Computed values

Ir6TiV in P-6m2, hexagonal, under an applied pressure of 5 GPa
functional: DFT (r2SCAN)
average volume per atom: 13.8 A^3/atom

Nb5Si4W in P4/mmm, tetragonal
functional: DFT (PBEsol)
average volume per atom: 15.5 A^3/atom

Al4AsN2Sb in Pmm2, orthorhombic, biaxially strained by +1% in the (100) plane
functional: hybrid DFT (HSE06)
density of states N(E) averaged over approximately EF ± 0.2 eV: 0.132 states/eV per atom

BiKZn in P4/nmm, tetragonal
functional: PET-OMAD-S+D3(BJ) (machine-learned potential)
remark: without LO-TO splitting
highest Γ-point phonon frequency: 165 cm⁻¹

Al2SnS in I-42d
functional: DFT (r2SCAN)
elastic modulus C13: 42.67 GPa
elastic modulus C33: 88.92 GPa
elastic modulus C44: 38.88 GPa
Poisson's ratio (Voigt–Reuss–Hill average): 0.279
longitudinal sound velocity vl (polycrystalline): 5.311 km s⁻¹
shear sound speed (polycrystalline): 2.941 km s⁻¹

N6Ti3W in Cmc21, orthorhombic, with the lattice vectors of Zr3WN6
functional: DFT (r2SCAN)
mean nearest-neighbour distance: 1.927 Å
Ti-site bond length averaged over the 7 nearest neighbours: 2.306 Å

Ge2Y in Cmcm, orthorhombic, with the lattice vectors of YSi2
functional: DFT-LDA
calculated energy band gap: 0.00 eV
measured: unstrained Ge2Y (phase not stated): band gap 0 eV (a metal, no gap)

B4Ti3V in Cm, monoclinic, +1.5% [100] uniaxial strain, lateral dimensions fixed
functional: SevenNet-l3i5 (machine-learned potential)
elastic strain energy: 2.379 meV atom⁻¹
longitudinal stress in uniaxial tension (+) or compression (−): 4.968 GPa